Calculated properties

At the DFT-PBEsol level, CaMn3SiGe3O12 (R-3) (remark: not the ground state) shows a magnetic moment of 0.8 μB/atom.

At the DFT (r2SCAN) level, TaRuCoGa (F-43m) shows a magnetic moment of 0.3 μB/atom.

According to revPBE0, MnPdPtO6 (P-31c) (spins ferromagnetic) has a magnetic moment of 0.3 μB/atom.

According to DFT-PBEsol, TaCo2In (P4/mmm) has a magnetic moment of 0.3 μB/atom.

According to PBEsol+U+SOC, KO₂Tm (R3̄m) has a magnetic moment of 0.5 μB/atom.

According to DFT-PBEsol, Sc2MnRu3 (P-3m1) has a magnetic moment of 0.4 μB/atom.

At the PBEsol+SOC level, Co₂In₃Mn (P4/mmm) shows a magnetic moment of 0.7 μB/atom.

According to DFT-PBEsol, Ba₂F₆Fe (I4/mmm) (spins ferromagnetic) has a magnetic moment of 0.4 μB/atom.